{"compound": "HfO2", "system": "recoiling O atom, monoclinic baddeleyite structure, axes a < b < c, β = 99°, bonded to 3 Hf, 192-atom cell at 0 K, kicked about 3° off [001], 69° from pointing at a bonded neighbour, on a line that passes 1.0 Å from the O atom 2.6 Å ahead", "method": "r²SCAN molecular dynamics", "remark": "may be off, as a trajectory didn't conserve energy well", "farthest excursion of the struck atom (after a recoil of 24.8 eV) [Å]": 4.80}
{"compound": "GaInO₄Zn", "system": "O knock-on, layered, Ga/Zn-ordered structure, axes b < a < c, bonded to 2 Ga and 2 Zn, 182-atom cell at 0 K, kicked about 3° off the line of one of its bonds, towards that neighbour, 3° from pointing at a bonded neighbour, 82° from the c axis, on a line that passes 0.1 Å from the Ga atom 1.9 Å ahead", "method": "r²SCAN molecular dynamics", "remark": "may be off, as a trajectory didn't conserve energy well", "farthest excursion of the struck atom (after a recoil of 32.6 eV) [Å]": 3.17, "farthest excursion of the struck atom (after a recoil of 35.7 eV) [Å]": 5.05}